compound & space group & case & theory & remark & highest Γ-point phonon frequency [cm⁻¹] \\
\hline
cubic NiSi2 (nickel disilicide) & Fm-3m, #225 & +2% biaxial strain in the (001) plane & GGA-PBEsol & without LO-TO splitting & 360 \\
orthorhombic MnAl (manganese aluminum) & Cmcm, #63 & - & GGA-PBEsol & without LO-TO splitting & 436 \\